Ge1 O4 Sr2 [#11] by r²SCAN shifted to the HSE06 gap → direct absorption onset at α = 1 μm⁻¹ 5.45 eV, calculated absorption onset relative to the band gap 0.07 eV, direct absorption onset at α = 10 μm⁻¹ 6.37 eV, direct contribution to the absorption coefficient at 589 nm 0.00 per μm, theoretical maximum power conversion efficiency of a 0.5 μm thick solar cell from direct absorption 0.0 %
RbCuHfTe3 [P21/m] by r²SCAN+rVV10 → formation energy -0.91 eV per atom
Cu1 N2 S1 Ti4 [#187] by r²SCAN → cell volume per atom 12.2 A^3/atom
Fe1 Ni14 Ta1 [#123] by r²SCAN → occupation n_5d per Ta atom 4.2, centre of gravity of the occupied Ta 5d states with respect to the Fermi energy -3.68 eV, occupation n_3d per Fe atom 6.5, centre of gravity of the occupied Fe 3d states with respect to the Fermi energy -3.76 eV, occupation n_3d per Ni atom 8.8, centre of gravity of the occupied Ni 3d states with respect to the Fermi energy -2.28 eV
Al1 Hf4 P1 [#97] by r²SCAN → average interband dielectric loss factor ε″ over the 800–2500 nm band 31
CeYSe2 [R-3m] by r²SCAN+rVV10 → cell volume per atom 25.3 A^3/atom
Ba3 F2 N5 Ta2 [#139] by r²SCAN → interband ε$_2$ at 0.5 eV 0.15, interband ε$_2$ at 0.75 eV 0.12, interband ε$_2$ at 1 eV 0.77, interband ε$_2$ at 1.25 eV 0.23, interband ε$_2$ at 1.5 eV 0.44, interband ε$_2$ at 2 eV 1.5
Ba3 Pd4 Zn2 [#12] by r²SCAN → partial DOS of Ba 5d states at E$_F$ per eV and Ba atom 0.56, partial DOS of Pd 4d states at E$_F$ per eV and Pd atom 0.15, partial DOS of Zn 3d states at E$_F$ per eV and Zn atom 0.008
Pb4ZnTiNb2O12 [Pm] by r²SCAN → cell volume per atom 13.6 A^3/atom
Bi1 Ga1 Mg1 [#62] by r²SCAN+rVV10 → centre of gravity of the occupied Bi 6p states with respect to the Fermi energy -2.93 eV
Br8 Hg1 Pb2 Sn1 [#10] by r²SCAN+rVV10 → ⟨V$_{Bader}$⟩(Pb) 25.2 Å^3, ⟨V$_{Bader}$⟩(Hg) 21.3 Å^3, ⟨V$_{Bader}$⟩(Sn) 23.9 Å^3, ⟨V$_{Bader}$⟩(Br) 38.5 Å^3
Ag1 In1 La1 Sc1 [#216] by r²SCAN → interband ε$_2$ at 3 eV 15, interband ε$_2$ at 5 eV 9.2